First-principles data

K3NaN4F2 (No. 8) / DFT (r2SCAN) / E_f -1.22 eV per atom
ZnHgSe2 (No. 156) / DFT-PBEsol / mean atomic volume 25.6 Å3/atom
Sc5InN6 (No. 164) / DFT (r2SCAN) / bulk modulus B0 208 GPa
CuIn4Sb4S (No. 160), on the lattice of CdIn4Sb4S / PET-OMat-S (machine-learned potential) (remark: without LO-TO splitting) / highest phonon wavenumber at q = 0 (without LO–TO splitting) 268 cm⁻¹
InGa3PSb3 (No. 25) / DFT (r2SCAN) / E_f -0.23 eV per atom
YRh2Ga2C (No. 69) / DFT (r2SCAN) / crystallographic density Dx 7.395 g/cm³ / ⟨dNN⟩ 2.222 Å / average nearest-neighbor distance for gallium atoms 1.915 Å
GaInB3As5 (Cm) / hybrid DFT (HSE06) / theoretical bandgap 0.87 eV
CsRbLiRhBr6 (No. 156), +1.5% biaxial strain in the (11-20) plane / DFT (r2SCAN) / εs 7.7